Within DFT-PBEsol, alpha-titanium (#194) (+1.6% biaxial strain in the (0001) plane) is found to have an electronic density of states near the Fermi level (within about 0.2 eV) of 1.072 states/eV per atom, a strain energy of 4.406 meV atom⁻¹ and an average in-plane stress (tensile positive) of 3.201 GPa.